Calculated properties

* amorphous-phase InGaZnO4, O atom (bonded to 2 Ga and 1 Zn; 3.57 Å from the defect) at interstitial H (charge -1; as a hydroxyl; nearest metals Ga at 2.4 Å, Ga at 2.6 Å, Zn at 2.9 Å, In at 2.9 Å and Zn at 3.0 Å): DFT (r2SCAN) (remark: not checked against measurements; a learned potential made the glass; it may ionize in a larger cell; metals trap two of the electrons, and in HSE06 such forms are almost never as stable as charge +1; includes a lasting rearrangement of the glass; without the cell's charged background, about 0.2 eV higher per unit of positive charge; with the core hole its sign may differ) initial-state oxygen 1s core-electron binding energy minus its mean value in the film without defects -0.10 eV, defect-induced initial-state shift in the O 1s binding energy of the same atom -0.21 eV